First-principles data

We ran HSE on ZrMoS₂Te₂ (space group P6̄m2) and found that its magnetic moment is 0.00 μB/atom. When Na₂RuClBr₅ (space group I4mm) is calculated with HSE, the magnetic moment is 0.22 μB/atom. We ran rVV10 on ZrVS₃Te (space group P3m1) and found that its magnetic moment is 0.19 μB/atom. When HfIrPtNi (space group Pmmm) is calculated with r²SCAN, the magnetic moment is 0.16 μB/atom. We ran DFT-LDA on Sr2MnO3 (space group Immm) and found that its magnetic moment is 0.56 μB/atom. We ran DFT-LDA on Ni₂Li (space group P3̄m1) (remark: doubtful) and found that its magnetic moment is 0.22 μB/atom. We ran GGA-PBEsol on CsErS2 (space group R-3m) and found that its magnetic moment is 0.75 μB/atom. In experiments on unstrained MnB (Pnma), the saturation moment per atom is 0.96 μB (extrapolated to 0 K). We ran HSE on FeB-type manganese monoboride (space group Pnma) (+2% biaxial strain in (100), no Poisson relaxation) and found that its magnetic moment is 1.60 μB/atom.